Simulation summary

formula  space group  functional  remark  InGa3As3Sb–InAl3As3Sb mixing energy (Cm endmembers as reference) [meV/atom]
InAlGa2As3Sb  No. 8  HSE06  doubtful: it includes the strain energy of another functional's geometry  -2.292